hexagonal Mg₆LiB₂ (space group P-6m2, #187), pair: Li Mg by a learned potential -> lowest energy to swap two atoms with a machine-learned force field (MLFF-optimized cells, not reoptimized by DFT) -0.22 eV, MLIP energy of the most stable alternative ordering relative to the crystal (smallest cells, or any cell if clearly below the crystal, relaxed with the MLIP but not DFT) -7 meV per atom
tetragonal Ga₂AgLiS₄ (space group I-4, #82) by r2SCAN+rVV10 -> ρ 3.88 g cm⁻³, energy relative to competing phases -1 meV per atom, cohesive energy per atom 3.80 eV/atom
Pd12O6BrCl11 (space group C2) by r2SCAN -> rigidity modulus 13 GPa, tensile modulus 37 GPa
tetragonal SiO₂ (space group I-42d, #122), temperature: 600 by r2SCAN -> κL along c at 600 K (r2SCAN-BTE) 5.11 W/(m·K)
tetragonal Mn₃GeAs₄ (space group I-42m, #121) by r2SCAN -> largest site-resolved magnetic moment 4.07 μ_B, μ0M 0.80 T, absolute value of the spin polarization at EF 88 %, E(lowest non-FM order) − E(FM) 55 meV per magnetic atom
monoclinic Zn₂Ag₂SiO₅ (space group C2, #5) by r2SCAN -> B0 112 GPa
tetragonal Ga₅Rh (space group I4/mcm, #140), (2 1 1) face by r2SCAN -> surface energy γ 0.94 J/m^2
MoRuGe (space group F-43m), (110) surface by r2SCAN -> E_vac − EF 4.41 eV
CsCdTe2 (space group P21/c) by r2SCAN+rVV10 -> volume 39.4 Å^3/atom
orthorhombic V₅Ta₃N₁₀ (space group Cmcm, #63), (5 1 2) face by r2SCAN -> E_vac − EF 4.41 eV
Zr2Nb12N (space group P4mm) by r2SCAN -> E_form -0.25 eV/atom
tetragonal YCa₄O₅ (space group I4/m, #87) by r2SCAN -> ρ 3.99 g cm⁻³, cohesive energy per atom 5.83 eV/atom, electronic DOS g(EF) 0.186 per eV per atom
trigonal ZnCuAsO₄ (space group P3₁, #144) by r2SCAN+U -> rigidity modulus 14 GPa, tensile modulus 35 GPa
hexagonal IrCo₃ (space group P6₃/mmc, #194) by OFR2 -> magnetic moment 1.24 μB per atom
Ta2O3Cl3 (space group Pmmm), gap: G0W0, wavelength: 589, thickness: 500 by r2SCAN with independent particles and G0W0's gap -> absorption coefficient at 589 nm 0.00 per μm, theoretical maximum solar cell efficiency for a film 500 nm thick 3.3 %, high-frequency dielectric constant ε∞ in the independent-particle approximation 3.43
cubic Pb₂Rb₂O₃ (space group I2₁3, #199) by HSE06 -> calculated smallest direct band-gap energy Eg,dir 2.61 eV, calculated fundamental gap including spin–orbit effects 1.93 eV, ρ 6.11 g cm⁻³, energy relative to competing phases -59 meV per atom
hexagonal Sn₃ScLiO₈ (space group P6₃mc, #186) by HSE06 -> E_form -2.09 eV/atom
monoclinic BiAgBaSe₃ (space group P2₁/m, #11) by HSE06 -> calculated smallest direct band-gap energy Eg,dir 1.65 eV
orthorhombic CdKCl₃ (space group Pnma, #62) by HSE06 -> calculated E_gap 4.03 eV
tetragonal LaBr₂ (space group I4/mmm, #139) by Meep, on r2SCAN -> wire-grid polarizer extinction ratio at 193 nm 50.4 dB, wire-grid transmission for the passed polarisation at 193 nm 17 %
cubic MgY₃N (space group Pm-3m, #221), (2 1 1) face by r2SCAN -> E_vac − EF 2.96 eV
monoclinic Ga (space group C2/c, #15) by r2SCAN (remark: relaxed again into space group Cmcm) -> intrinsic (phonon-limited) resistivity along the easy transport direction at 300 K 7.90 μΩ cm
PbMoO4 (space group P21/c) by r2SCAN -> B0 37 GPa [lab value: PbMoO4 (wulfenite, I41/a): bulk modulus = 72.4 GPa (single crystal, 298 K, adiabatic)]
triclinic V₇SbO₂₀ (space group P1, #1) by r2SCAN+rVV10 -> volume 10.3 Å^3/atom